First-principles data

GGA-PBEsol gives a neutral Ta vacancy in Ta4GeC3 (P-43m) (64-atom cell) a DOS near E<sub>F</sub> (about ±0.4 eV) of 0.437 states/eV per atom. optB88-vdW predicts that lutetium ruthenium carbide (LuRu<sub>3</sub>C) (Cmmm, orthorhombic) (under +2.4% of biaxial strain in the (110) plane (on the ordered crystal's own axes)) has a DOS near E<sub>F</sub> (about ±0.4 eV) of 0.840 states/eV per atom. r²SCAN gives platinum sulfide (PtS<sub>2</sub>) (Pa-3, cubic) a DOS near E<sub>F</sub> (about ±0.4 eV) of 0.623 states/eV per atom. GGA-PBEsol predicts that substitutional C on the N site (CN) (next to 4 Nb and 2 Ta) in tantalum niobium nitride (Ta<sub>2</sub>NbN<sub>3</sub>) (Amm2, orthorhombic) (1 in 15) (remark: doubtful) has a DOS near E<sub>F</sub> (about ±0.4 eV) of 0.172 states/eV per atom. LDA (VWN) gives cubic ZrN a DOS near E<sub>F</sub> (about ±0.4 eV) of 0.337 states/eV per atom. LDA predicts that an isolated sheet of tantalum chloride (Ta<sub>3</sub>Cl<sub>8</sub>) (remark: doubtful: the average over energy may be far from the value at the Fermi level itself, and can even change the other way) has a DOS near E<sub>F</sub> (about ±0.4 eV) of 0.248 states/eV per atom. GGA-PBE predicts that substitutional Al on the B site (AlB) (next to 2 B, 2 Co, 3 Fe and 2 Ni) in iron cobalt nickel boride (Fe<sub>2</sub>CoNiB<sub>4</sub>) (Pm, monoclinic) (25% Al) has a DOS near E<sub>F</sub> (about ±0.4 eV) of 0.617 states/eV per atom, a spin polarization P close to the Fermi level of -22.56 %, a cell spin magnetic moment of 1.784 Bohr magnetons and a maximum site-projected spin moment of 1.106 Bohr magnetons. PBE+D3(BJ) gives NbWS<sub>2</sub>Se<sub>2</sub> (P-6m2, hexagonal) (remark: doubtful) a DOS near E<sub>F</sub> (about ±0.4 eV) of 0.422 states/eV per atom. GGA-PBE gives a neutral Sb antisite on the Te site (SbTe) (next to 3 In, 2 Sb and 1 Te) in InSbTe<sub>3</sub> (P-1, triclinic) (30-atom cell) a DOS near E<sub>F</sub> (about ±0.4 eV) of 0.356 states/eV per atom. GGA-PBE predicts that a (10-10)-oriented surface of tungsten nitride (WN) (P6<sub>3</sub>mc, hexagonal) (5.1 Å film) (remark: doubtful) has a DOS near E<sub>F</sub> (about ±0.4 eV) of 0.807 states/eV per atom. r2SCAN+D3(BJ) gives a neutral Se antisite on the Te site (SeTe) in Pt<sub>3</sub>TeSe<sub>5</sub> (P3m1, trigonal) (36-atom cell) (remark: doubtful) a DOS near E<sub>F</sub> (about ±0.4 eV) of 0.215 states/eV per atom. TPSS predicts that ordered Ge<sub>0.5</sub>Si<sub>2</sub>Sn<sub>0.5</sub>C<sub>2</sub> (Cm, monoclinic) has a DOS near E<sub>F</sub> (about ±0.4 eV) of 0.098 states/eV per atom. WC predicts that TiBiRu2O6 (R3) (remark: doubtful) has a DOS near E<sub>F</sub> (about ±0.4 eV) of 0.459 states/eV per atom. LDA predicts that substitutional Pd on the Co site (PdCo) in Co<sub>2</sub>NiCu<sub>3</sub> intermetallic (P-3m1, trigonal) (12.5% Pd) has a DOS near E<sub>F</sub> (about ±0.4 eV) of 0.914 states/eV per atom, a spin polarization P close to the Fermi level of -55.89 %, a cell spin magnetic moment of 13.84 Bohr magnetons and a maximum site-projected spin moment of 1.572 Bohr magnetons. GGA-PBEsol gives zirconium tantalum carbide (ZrTa<sub>2</sub>C<sub>3</sub>) (Immm, orthorhombic) a DOS near E<sub>F</sub> (about ±0.4 eV) of 0.287 states/eV per atom, an intraband plasma frequency ω<sub>p</sub> (isotropic average) of 6.689 eV, a direction-averaged resistivity scaling figure of merit (ρ<sub>0λ</sub>) of 9.145 10⁻¹⁶ Ω m² and a mixing energy relative to TaC and ZrC in the Fm-3m structure of -27.38 meV atom⁻¹. LAK predicts that ordered Ba<sub>0.5</sub>Sr<sub>0.5</sub>Hf<sub>3</sub>O<sub>6</sub> (R3m, rhombohedral) has a DOS near E<sub>F</sub> (about ±0.4 eV) of 0.454 states/eV per atom. GGA-PBE gives ordered W<sub>0.5</sub>Mo<sub>0.5</sub> (Imma, orthorhombic) a DOS near E<sub>F</sub> (about ±0.4 eV) of 0.563 states/eV per atom. WC gives substitutional Ti on the Nb site (TiNb) in Nb<sub>2</sub>CN (R-3m, rhombohedral) (25% Ti) a DOS near E<sub>F</sub> (about ±0.4 eV) of 0.351 states/eV per atom. GGA-PBE gives substitutional Li on the Cu site (LiCu) (site 1 of 2) in ordered Ba<sub>0.5</sub>Sr<sub>1.5</sub>CuO<sub>3</sub> (C2, monoclinic) (25% Li) a DOS near E<sub>F</sub> (about ±0.4 eV) of 0.129 states/eV per atom. LAK predicts that substitutional Cl on the N site (ClN) (next to 4 Hf and 2 Ti) in ordered Hf<sub>0.5</sub>Ti<sub>0.5</sub>N (P4/mmm, tetragonal) (under +2% of biaxial strain in the (001) plane, 1 in 16) has a DOS near E<sub>F</sub> (about ±0.4 eV) of 0.405 states/eV per atom. GGA-PBEsol gives Zr substituting for Ti in beta-TiCl3 (P63/mcm) (16.7% Zr) a DOS near E<sub>F</sub> (about ±0.4 eV) of 0.466 states/eV per atom. GGA-PBEsol predicts that a neutral C interstitial in Zr2Al (I4/mcm) (24-atom cell) has a DOS near E<sub>F</sub> (about ±0.4 eV) of 0.973 states/eV per atom. GGA-PBE gives substitutional W on the Hf site (WHf) (3-fold site) in eta-Hf<sub>3</sub>N<sub>2</sub> (1 in 21) a DOS near E<sub>F</sub> (about ±0.4 eV) of 0.339 states/eV per atom. r²SCAN predicts that NbW2Mo2C5 (P3m1) has a DOS near E<sub>F</sub> (about ±0.4 eV) of 0.298 states/eV per atom. GGA-PBEsol predicts that Si substituting for Ga (next to 6 Ga, 2 Hf and 4 Ti) in HfTiGa4 (I-4m2) (1 in 16) has a DOS near E<sub>F</sub> (about ±0.4 eV) of 0.389 states/eV per atom. GGA-PBEsol predicts that substitutional W on the Ta site (WTa) in TaAl<sub>3</sub> intermetallic (Cmmm, orthorhombic) (1 in 9) has a DOS near E<sub>F</sub> (about ±0.4 eV) of 0.489 states/eV per atom. AM05 gives a neutral vacancy on the Al sublattice (VAl) (next to 3 Al, 3 Cu, 2 Ni and 3 Pt) in PtNiCuAl<sub>2</sub> intermetallic (P3m1, trigonal) (30-atom cell) a DOS near E<sub>F</sub> (about ±0.4 eV) of 0.458 states/eV per atom. r²SCAN predicts that hafnium tantalum niobium carbide (HfTaNbC<sub>3</sub>) (Imm2, orthorhombic) has a DOS near E<sub>F</sub> (about ±0.4 eV) of 0.275 states/eV per atom. PBE+D3(BJ) predicts that neutral O at an interstitial site (O<sub>i</sub>) in ordered HfS<sub>1.5</sub>Te<sub>0.5</sub> (P3m1, trigonal) (24-atom cell) (remark: doubtful: the average over energy may be far from the value at the Fermi level itself, and can even change the other way) has a DOS near E<sub>F</sub> (about ±0.4 eV) of 0.171 states/eV per atom. r²SCAN predicts that purple plague (AuAl2) (Fm-3m) (remark: doubtful) has a DOS near E<sub>F</sub> (about ±0.4 eV) of 0.323 states/eV per atom. GGA-PBE predicts that a neutral vacancy on the Pt sublattice (VPt) (next to 8 Al, 5 Pt and 1 Ru) in Ru<sub>2</sub>Pt<sub>2</sub>NiAl<sub>5</sub> intermetallic (P4mm, tetragonal) (40-atom cell) has a DOS near E<sub>F</sub> (about ±0.4 eV) of 0.437 states/eV per atom. optB88-vdW gives a neutral vacancy on the C sublattice (VC) (next to 2 Hf and 3 Ta) in tantalum hafnium carbide (TaHfC<sub>2</sub>) (P-6m2, hexagonal) (32-atom cell) a DOS near E<sub>F</sub> (about ±0.4 eV) of 0.344 states/eV per atom.